First-principles data

amorphous indium zinc oxide with an atomic In:Zn ratio of 1:1, Zn atom (with a share of the trapped electrons; neighbours O at 1.93, 2.04 and 2.14 Å; nearest metal In at 2.77 Å; 3.76 Å from the defect) at interstitial H (charge -1; as a hydroxyl; nearest metals Zn at 2.5 Å, Zn at 2.7 Å, In at 2.8 Å, In at 2.8 Å and In at 3.0 Å) by HSE06 ΔSCF on r²SCAN geometries (remark: not checked against measurements; a learned potential made the glass; it may ionize in a larger cell; metals trap two of the electrons, and in HSE06 such forms are almost never as stable as charge +1; without the cell's charged background, about 0.2 eV higher per unit of positive charge) => Zn 2p core-level binding energy shift relative to the Zn average in the defect-free film 0.39 eV
AlN(0001) with 75% F coverage relative to the top-layer Al sites, surface Al atom (bonded to 3 N, and to N of the adsorbate; 1.9 Å below the adsorbate-free surface's top heavy atom) beside intact adsorbed aniline, surface concentration Γ = 1.00 nm⁻² by r²SCAN on r²SCAN+rVV10 geometries (remark: the slab has an unscreened polarization field; a bond of the surface opens) => Bader charge on Al in the ground state 2.40 e, final-state partial charge on Al from Bader analysis, including the charge of the core hole 2.70 e
gas-phase dissociative electron attachment e⁻ + AlMe2(OSiMe3) → AlMe(OSiMe3) + CH3⁻ by CCSD(T)//ωB97X-D3(BJ) (remark: not checked against measurements) => 0 K thermochemical limit for the reaction 3.49 eV
antiparallel bilayer of GaSe-type AlSe on GaSe in AbbA CbbC stacking, site order bottom to top, uppercase = anion, coherently strained layers by r²SCAN+rVV10 (remark: not checked against measurements) => calculated bandgap energy 1.9 eV
the aqueous cleavage of the Si-Si bond of SiH2(NH2)-SiH3 (a cluster model of silicon-rich nitride) by OH⁻, 3 further explicit waters, etchant at 1 mol/L, associative path by DLPNO-CCSD(T)/CBS//B3LYP-D4 plus ωB97M-V/SMD solvation (remark: this method missed its lab check; the change with temperature is unreliable) => log10 of the per-bond transition state theory rate in s⁻¹ at 80 °C in 1 M etchant 5.1
α-cristobalite SiO2(101) surface with 4.9 single silanol groups per nm², C atom (in C12H31GaN3; bonded to 3 H and C; C-C 1.51 Å) of reacted Ga(NEt2)3 (turned into C12H31GaN3 (with H from the slab, on O)), surface concentration Γ = 0.61 nm⁻² by r²SCAN+rVV10 (remark: other products may be lower) => C-H bond distance 1.09 angstrom, vertical distance above the highest heavy atom of the adsorbate-free surface 4.2 angstrom
amorphous indium gallium oxide with an atomic In:Ga ratio of 1:1, Ga atom (bonded to 4 O; 3.45 Å from the defect) at two interstitial H from a split H2 (charge 0; as one H on metal and a hydroxyl; the metals nearest to either H are In at 1.8 Å, Ga at 2.3 Å, In at 2.7 Å, In at 2.7 Å and In at 2.8 Å) by r²SCAN (remark: not checked against measurements; a learned potential made the glass; with the core hole its sign may differ) => ΔEB(Ga 1s, initial state) with respect to the pristine-film Ga average 0.01 eV, initial-state Ga 1s core-level binding energy shift relative to the same atom in the defect-free structure 0.00 eV
interstitial Mo in amorphous La2Si2O7, mean over the most stable site of each cell by r²SCAN+rVV10 on r²SCAN geometries (remark: not checked against measurements; a learned potential made the glass) => (+5/+4) defect level above the top of the valence band 1.95 eV, (+4/+3) defect level above the top of the valence band 2.80 eV, (+3/+2) defect level above the top of the valence band 3.29 eV, (+2/0) defect level above the top of the valence band 3.56 eV
hydroxylated monoclinic HfO2(-111) with 2.3 terminal OH, 2.3 bridging OH and 2.3 H2O per nm², reaction O-H* + AlMe2(OiPr) → O-AlMe(OiPr)* + CH4 (first ligand exchange), periodic surface cell, 1.31 nm² by r²SCAN+rVV10 (remark: not checked against measurements; other bonds change too) => energy of adsorption before reaction, with negative values for bound states -2.53 eV
non-crystalline Nb2O5, one N2 molecule by transition-state theory on r²SCAN on r²SCAN+rVV10 geometries (remark: not checked against measurements; a learned potential made the glass; uncertain by an order of magnitude or more; a real film may be far more permeable; in some cells a lower path may be missing) => common logarithm of the infinite-dilution permeability in mol m⁻¹ s⁻¹ Pa⁻¹ at T = 25 °C (median of 5 supercells) -55.2, common logarithm of the infinite-dilution permeability in mol m⁻¹ s⁻¹ Pa⁻¹ at T = 200 °C (median of 5 supercells) -40.6, common logarithm of the infinite-dilution permeability in mol m⁻¹ s⁻¹ Pa⁻¹ at T = 400 °C (median of 5 supercells) -33.1
Zn impurity in a Σ3 [1-10](112) symmetric tilt boundary of FCC Ir, substituted for Ir, areal solute concentration 1.38 atoms/nm² by PBEsol + Landauer transport (remark: the same calculation in r2SCAN missed its lab check on pure metals' clean boundaries; may not be converged) => change in specific resistance relative to the clean grain boundary 0.102 fΩ m², specific resistance (resistance × area) 0.665 fΩ m², mean probability of electron backscattering at the interface 57.2 %, ballistic Landauer conductance per unit area 0.8606 ×10¹⁵ S/m²
interstitial H near the interface of SiO2 on relaxed Si0.75Ge0.25(001), depth 8.6 Å in Si0.75Ge0.25 (interface 1), 2-fold Si coordination for q = +1, 1-fold for q = -1 by HSE (remark: one site in one model) => net spin moment of the cell at charge 0 1 Bohr magnetons, shortest bond distance from the H atom, to a neighbouring Si, charge state 0 1.629 angstrom, IAO partial charge on H (charge state 0) -0.11 e, largest atomic Hirshfeld spin population, on Si, charge state 0 0.21 Bohr magnetons
adsorbate-free Mo(110), surface Mo atom (bonded to 10 Mo, and to Cl and Si of the adsorbate; 0.1 Å above the adsorbate-free surface's top heavy atom; one of 3 alike) beside reacted SiMeCl3 (split into CH3Si (on Mo) and 3 × Cl (on Mo)), surface concentration Γ = 0.89 nm⁻² by r²SCAN on r²SCAN+rVV10 geometries (remark: other products may be lower) => Bader charge on Mo in the ground state 0.27 e, final-state partial charge on Mo from Bader analysis, including the charge of the core hole -0.18 e, CLS_max − CLS_min for Mo 3d5/2 over like atoms (initial state) 0.15 eV
ZrHfO4 [Pc], N_i, spin-polarized, total moment 1 μB at charge state -2 and 0 μB at charge state -3 by HSE (remark: one charge is never the lowest (negative U); the same atoms are lower as another defect) => mass-weighted atomic displacement between the relaxed -2 and -3 charge states 3.51 amu^½ Å, maximum displacement of any atom between the q = -2 and q = -3 geometries 0.17 angstrom
amorphous indium gallium oxide with an atomic In:Ga ratio of 2:1, H atom (neighbours Ga at 1.65 Å (which has 4 O), In at 2.20 Å (5 O); nearest O at 2.55 and 2.75 Å) at an O vacancy holding one H (charge -1; as H on metal; the missing O was bonded to 1 In and 2 Ga; nearest metals Ga at 1.8 Å, Ga at 2.0 Å, In at 2.4 Å, Ga at 2.8 Å and In at 3.1 Å) by HSE06 on r²SCAN geometries (remark: such values missed their lab check, which had only other elements; a learned potential made the glass; it may ionize in a larger cell; metals trap two of the electrons, and in HSE06 such forms are almost never as stable as charge +1) => ²H QCC (C_Q) 0.068 MHz, quadrupolar asymmetry parameter ηQ 0.12
non-crystalline ZrSiO4, reaction Zr-O + NH3 → Zr-NH2 + H-O of one molecule with one Zr-O bond, one typical site: 2.19 Å bond, attacked Zr with 7 O neighbors, leaving O with 1 Si and 2 Zr neighbors, angles to the bond 102° and 105° by PBE0-D3(BJ) on r²SCAN+rVV10 geometries (remark: barely checked against measurements; a learned potential made the glass; other bonds change too; probably about 0.2 eV too low, to judge by coupled cluster on molecules; the search is unsure in glasses with a metal; leaves out any barrier to the bond's final parting; includes a lasting rearrangement of the glass) => TS energy (relative to the isolated molecule and bare glass) 1.85 eV
O at the Σ11 (113)[1-10] STGB in fcc Al, at interstitial sites, 2.52 atoms nm⁻² of solute by LAK + Landauer transport (remark: the same calculation in r2SCAN missed its lab check on pure metals' clean boundaries; may not be converged) => change in specific resistance relative to the clean grain boundary 0.090 fΩ m², specific resistance (resistance × area) 0.451 fΩ m², mean probability of electron backscattering at the interface 38.9 %, ballistic Landauer conductance per unit area 0.8627 ×10¹⁵ S/m²
gas-phase formation of Ti(CH3)Br3 and In(CH3)2Br from TiBr4 and In(CH3)3 via ligand exchange by PBE0-D3(BJ)//ωB97X-D3(BJ) (remark: not checked against measurements) => enthalpy change from reactants to products at 298 K -20.8 kJ mol⁻¹
CoSi [P213], substrate-free layer, 0.76 nm thick, parallel to the (111) plane, non-symmetric slab of 12 atomic layers, top terminated by Co at 0.71 Å above the next Si plane, ordered O adsorbate layer at 3 atoms/nm² on that face by PBEsol on rescaled r²SCAN geometries (remark: functionals differ widely on its moments; another spin state competes) => N(EF) per atom of the conductor 0.801 states/(eV atom)
In-Ga-Zn oxide (amorphous, 2:3:1 metal atomic ratio), O atom (bonded to 2 In and 1 Ga at 2.00 to 2.09 Å), sample 8, generated by quenching, no defect introduced by r²SCAN (remark: such values missed their lab check; a learned potential made the glass) => ¹⁷O C_Q 3.46 MHz, quadrupolar asymmetry parameter ηQ 0.62
t-HfO2 (P42/nmc) co-doped on the anion sublattice with 3.12% N and 3.12% F, fully relaxed Hf32O60N2F2 supercell by LDA (remark: the same calculation in r2SCAN+rVV10 missed its lab check; the tetragonal cell is distorted, and is tetragonal only on average) => relative energy with respect to the ferroelectric Pca2_1 phase 57.4 meV per formula unit
GeTe [R3m], polar rhombohedral structure, in uniaxial strain normal to (10-10), lateral lattice held by HSE06 on r²SCAN geometries (remark: not checked against measurements; a rough estimate, from a coarse k-mesh; the functionals may not fail in the same way) => ideal strength under uniaxial strain (estimated at the r2SCAN peak strain) 2.62 GPa
2H-WSe2, (O_Se–Ta_W) defect complex, 2H polytype, at the measured lattice, charge -1, atom: Ta with 1 O at 2.08 Å and 5 Se at 2.56 to 2.57 Å, part of the defect by r²SCAN => ground-state Bader charge of Ta 1.69 e
gaseous GeS2, name: germanium disulfide by G0W0@ωB97X-D3(BJ)//ωB97X-D3(BJ) (remark: not checked against measurements) => binding energy of occupied level 5, counted from the highest, with levels of like energy grouped 21.8 eV, binding energy of occupied level 6, counted from the highest, with levels of like energy grouped 23.0 eV
C [Fd-3m], O on C's site next to S on C's site, charge +1, spin 1/2, about Cs symmetry, nucleus: C with 4 C at 1.48 to 1.55 Å, 1.48 Å from the atom with the most spin, mean of 2 alike by HSE => A(¹³C) principal value (smallest in magnitude) -25.6 MHz, intermediate-magnitude principal value of the ¹³C hyperfine tensor -28.9 MHz, ¹³C hyperfine tensor eigenvalue with the largest absolute value -30.1 MHz, core spin-polarisation contribution to the ¹³C Fermi contact term 3.11 MHz
Si/Ce co-substituted Pca2₁ Hf0.5Zr0.5O2 (Si on 3.12% of cation sites, Ce on 3.12% of cation sites), fully relaxed, single Hf15Zr15SiCeO64 SQS by LDA (remark: not checked against measurements) => Hill average of the bulk modulus, KH 224 GPa, G_VRH 108 GPa
Rh interstitial defect in hydrogenated amorphous silicon nitride with excess Si (SiN:H, 13 at.% H), charge q = +3, EF − E_VBM = Eg/2, mean of the per-cell minimum-energy sites by HSE06 on r²SCAN geometries (remark: not checked against measurements; the glass is a bond-switching model) => E_sol vs. isolated Rh atom -0.39 eV
gas-phase formation of CoCl(CO)3 and BCl2CH2CHCH2 from Co(CH2CHCH2)(CO)3 and BCl3 via ligand exchange by PW6B95-D3(BJ)//ωB97X-D3(BJ) (remark: not checked against measurements) => enthalpy change from reactants to products at 298 K -12.9 kJ mol⁻¹
In-Ga-Zn oxide (amorphous, 3:2:1 metal atomic ratio), O atom (bonded to 2 In and 1 Ga; 3.03 Å from the defect) at interstitial H (charge -1; as a hydroxyl; nearest metals Ga at 2.3 Å, In at 2.5 Å, Ga at 2.5 Å, In at 2.6 Å and In at 2.9 Å) by LAK on r²SCAN geometries (remark: such values missed their lab check; a learned potential made the glass; metals trap two of the electrons, and in HSE06 such forms are almost never as stable as charge +1; includes a lasting rearrangement of the glass) => ¹⁷O C_Q 4.96 MHz
Ta5N6 [P63/mcm], oxygen interstitial migration, highest saddle point on the [001] migration path, O adjacent to 1 N and 2 Ta by r²SCAN (remark: the real crystal is probably full of vacancies, unlike this ideal one) => d_min(O-N) 1.76 angstrom, d_min(O-Ta) 2.01 angstrom, separation of the oxygen atom from the closest ideal O-neighboring nitrogen lattice site 1.22 angstrom, O jump distance 1.07 angstrom
gas-phase formation of In(C2H5)2(CH3) and Zn(C2H5)(CH3) from In(C2H5)(CH3)2 and Zn(C2H5)2 via ligand exchange by ωB97M-V//ωB97X-D3(BJ) (remark: not checked against measurements) => enthalpy change from reactants to products at 298 K -5.0 kJ mol⁻¹, Gibbs free energy change for the reaction at 100 °C and 1 bar -2.0 kJ mol⁻¹, Gibbs free energy change for the reaction at 200 °C and 1 bar -1.2 kJ mol⁻¹, Gibbs free energy change for the reaction at 300 °C and 1 bar -0.4 kJ mol⁻¹, Gibbs free energy change for the reaction at 400 °C and 1 bar 0.3 kJ mol⁻¹
Si, (Au_Si–In_Si) defect complex, charge -1, spin 1/2, about Cs symmetry, nucleus: Si with 4 Si at 2.32 to 2.36 Å, 4.7 Å from the atom with the most spin, mean of 2 alike by HSE (remark: the isotropic part lacks core polarization) => ²⁹Si principal hyperfine coupling constant (smallest in magnitude) -10.8 MHz, ²⁹Si principal hyperfine coupling constant (intermediate in magnitude) -10.9 MHz, largest-magnitude principal value of the ²⁹Si hyperfine tensor -18.5 MHz